First-principles data

[PBE0-D3(BJ)] gas-phase reaction Co(acnac)2 → Co(acnac) + acnac, acnac: 4-methylamino-3-penten-2-onato (remark: a ground state's spin is unsure): Co-N distance to the leaving ligand in the reactant = 1.962 Å, Co-O distance to the leaving ligand in the reactant = 1.926 Å, total Wiberg-Mayer bond order to the leaving ligand = 0.67, Bader charge on the leaving ligand in the reactant = -0.66 e, electronic dissociation energy to unrelaxed fragments = 511 kJ/mol
[PBE0-D3(BJ)] the gas-phase reaction Co(guan)2 → Co(guan) + guan, guan: N,N'-diisopropyl-2-dimethylamidoguanidinato (remark: a ground state's spin is unsure): Co-N distance to the leaving ligand in the reactant = 2.016 Å, total Wiberg-Mayer bond order to the leaving ligand = 0.69, Bader charge on the leaving ligand in the reactant = -0.60 e, electronic dissociation energy to unrelaxed fragments = 492 kJ/mol